First-principles data

[HSE06-D3(BJ)//r2SCAN+rVV10 with a ωB97M-V cluster correction] otherwise H-covered Si0.5Ge0.5(001)-2×1, strained to the lattice of Si (−2.0%), reaction Si2H6(g) → SiH3* + SiH3* (dissociative adsorption; SiH3 goes to the Si atom and SiH3 to the Ge atom) at the two atoms of one dimer (bare Si and bare Ge), 2.36 nm² cell (remark: r2SCAN+rVV10 missed its lab check on barriers; one random arrangement of the alloy): transition-state energy relative to the adsorbed state = 1.02 eV, TS energy vs. separated reactants = 0.34 eV, energy barrier of the reverse step = 2.85 eV, overall energy barrier (largest rise from any state to a later one) = 1.02 eV
[RPBE//r2SCAN+rVV10] 2×2 adatom structure of clean Ge(111), reaction SiHCl3(g) → SiHCl2* + Cl* (dissociative adsorption; SiHCl2 goes to the Ge adatom and Cl to the Ge rest atom) at an adatom and the nearest rest atom (bare Ge and bare Ge), A = 1.66 nm² per surface cell (remark: r2SCAN+rVV10 missed its lab check on barriers): transition-state energy relative to the adsorbed state = 1.10 eV, TS energy vs. separated reactants = 1.39 eV, energy barrier of the reverse step = 1.58 eV, overall energy barrier (largest rise from any state to a later one) = 1.39 eV
[r2SCAN+rVV10] α-cristobalite SiO2(101) with 4.9 NH2 per nm², reaction N-H* + ZrCl4 → N-ZrCl3* + HCl (first ligand exchange), 1.63 nm² cell (remark: this method missed its lab check on barriers; the surface is metastable, as it has a lower form): transition-state energy above the adsorbed reactants = 1.12 eV, energy of the transition state with respect to the infinitely separated reactants = -0.59 eV, reverse activation barrier Ea,r with respect to the adsorbed products = 0.04 eV, effective barrier with desorption included (largest climb from any state to a later one along the reaction path) = 1.40 eV
[HSE06-D3(BJ)//r2SCAN+rVV10] hydroxylated α-Al2O3(0001), with 15.3 bridging OH per nm², reaction O-H* + O-AlEt2* → (O)2AlEt* + C2H6 (later ligand exchange; following O-H* + AlEt3 → O-AlEt2* + C2H6; the grafted Al is bonded to one O and one OH of the surface), 1.37 nm² cell (remark: r2SCAN+rVV10 missed its lab check on barriers): activation energy = 0.79 eV, Eb,rev referenced to the adsorbed products = 2.06 eV
[r2SCAN+rVV10] Si(100)-2×1:Cl, with a single Cl on every dimer atom, reaction Cl* + SiH3Cl → H* + SiH2Cl2, A = 1.18 nm² per cell (remark: this method missed its lab check on barriers): ΔE‡ (from the adsorbed state) = 1.52 eV, apparent activation energy relative to the separated reactants = 1.32 eV
[rev-vdW-DF2//r2SCAN+rVV10] amorphous Si3N4 with 4.3 NH2 and 4.3 NH per nm², reaction N-H* + SiH2I2 → N-SiH2I* + HI, 1.16 nm² cell (remark: r2SCAN+rVV10 missed its lab check on barriers; its edge-sharing tetrahedra may be unusually reactive; one patch of a glass that a learned potential made; the adsorbed molecule has a nearly broken bond; the slab has a lower form): ΔE‡ (from the adsorbed state) = 0.40 eV
[optB88-vdW//r2SCAN+rVV10] bare W(110), reaction C2H5S* → C2H5* + S* at a full inhibitor layer of diethyl sulfide (bound by Et2S → C2H5S* + C2H5*; 2.7 per nm²), 1.48 nm² cell (remark: r2SCAN+rVV10 missed its lab check on layers' densities and losses): activation barrier = 0.28 eV
[r2SCAN+rVV10] fluorinated m-HfO₂(-111) with 18.3 F/nm², ligand transfer F* + TiCl4 → Cl* + TiFCl3, which hands Cl to a top Hf atom (originally bonded to 5 F and 3 O), surface area of 1.31 nm² per cell (remark: this method missed its lab check on barriers; a higher saddle may lie on the way; the saddle may be that of another motion; the starting site has a lower form; the surface is metastable, as it has a lower form): ΔE‡ relative to the adsorbed state = 0.40 eV, ETS relative to the separated reactants = -0.30 eV, reverse barrier height referenced to the adsorbed products = 0.09 eV
[r2SCAN on r2SCAN+rVV10 geometries] amorphous Al3O3N, reaction Al-O + H2O → Al-OH + H-O of one molecule with one Al-O bond, at the bond with the lowest transition state found (remark: barely checked against measurements; a learned potential made the glass; probably about 0.2 eV too low, to judge by coupled cluster on molecules; the search is unsure in glasses with a metal; the molecule may have easier ways to react; a higher saddle may lie on the way; includes the molecule's move from another atom, where it may react more easily): energy barrier relative to the most stable pre-reaction complex at the bond = 0.17 eV
[optB88-vdW//r2SCAN+rVV10] bare Cu(111), reaction Ru(chd)(CO)3 → Ru(CO)3* + chd* (Ru(chd)(CO)3 = tricarbonyl(1,3-cyclohexadiene)ruthenium), 0.88 nm² cell (remark: r2SCAN+rVV10 missed its lab check on barriers; a lower path may exist; a lower, reacted state exists; crowded by its periodic images): ΔE‡ (from the adsorbed state) = 0.05 eV
[r2SCAN+rVV10] otherwise hydrogen-terminated silicon (001)-(2×1) with one arsenic atom just below the adsorption site, reaction Cl* + H* → HCl(g) (recombinative desorption) at the two atoms of one dimer (Si-Cl and Si-H), A = 2.36 nm² per surface cell (remark: this method missed its lab check on barriers): activation energy = 2.08 eV, Eb,rev referenced to the adsorbed products = 0.10 eV
[rev-vdW-DF2 on r2SCAN+rVV10 geometries] vitreous CaMgSi₂O₆, reaction Si-O + H2O → Si-OH + H-O of one molecule with one Si-O bond, at the bond giving the lowest saddle point located (remark: barely checked against measurements; a learned potential made the glass; probably about 0.2 eV too low, to judge by coupled cluster on molecules; the search is unsure in glasses with a metal; includes the molecule's move from another atom, where it may react more easily): energy barrier relative to the most stable pre-reaction complex at the bond = 0.31 eV